Computed values

sodium iodide (NaI) (space group Cmmm) by PET-OMAD-S (machine-learned potential) (remark: doubtful: it includes the strain energy of another functional's geometry) → energy relative to the rocksalt structure 116.7 meV/atom
AsTe (space group F-43m) by PET-OMAD-S (machine-learned potential) → energy relative to the rocksalt structure 499.6 meV/atom
YN (space group P-6m2) by DFT (r2SCAN) (remark: doubtful: it includes the strain energy of another functional's geometry) → energy relative to the rocksalt structure 488.6 meV/atom
SOD-magnesium oxide by DFT-LDA → energy relative to the rocksalt structure 232.7 meV/atom
silver chloride (AgCl) (space group Pm-3m) by DFT-LDA (remark: doubtful: it includes the strain energy of another functional's geometry) → energy relative to the rocksalt structure 124.6 meV/atom
zinc-blende ScN (space group F-43m) by DFT (PBE) → energy relative to the rocksalt structure 303.8 meV/atom
wurtzite CuCl (space group P63mc) by PBE+U → energy relative to the rocksalt structure -134.9 meV/atom
GeSe (space group F-43m) by DFT-LDA (remark: doubtful: it includes the strain energy of another functional's geometry) → energy relative to the rocksalt structure 364.0 meV/atom
B3 titanium carbide by revPBE (remark: doubtful: it includes the strain energy of another functional's geometry) → energy relative to the rocksalt structure 638.3 meV/atom
galena (lead sulfide), initially R3m by DFT (r2SCAN) → energy relative to the rocksalt structure 0.00 meV/atom, Poisson's ratio (Hill average) 0.267, longitudinal speed of sound in a polycrystal 3.743 km/s, transverse speed of sound in a polycrystal 2.112 km/s, elastic Debye temperature 234.8 K [experiment: Poisson's ratio = 0.27 (polycrystal), longitudinal speed of sound = 3460 m/s (NaCl type), transverse speed of sound = 1910 m/s (NaCl type), Debye temperature = 227 K (cubic, single crystal)]
calcium sulfide (CaS) (space group P63/mmc) by revPBE+D3(BJ) → energy relative to the rocksalt structure 227.6 meV/atom
α-GeTe (space group R3m) by PET-OMat-S (machine-learned potential) (remark: doubtful: it includes the strain energy of another functional's geometry) → energy relative to the rocksalt structure -21.71 meV/atom